Simulation summary

compound  space group  case  functional  remark  result
(1 0 0)-oriented CaFeCoC2 surface  I-4m2, #119  6.8 Å thick film  HSE06  doubtful: it includes the strain energy of another functional's geometry  surface energy per unit area 2.1 J/m^2
PdWP2  P63/mmc, #194  substitutional sulfur impurity at the phosphorus site, 1-in-16 replacement  r²SCAN  -  ΔE_sub 0.0 eV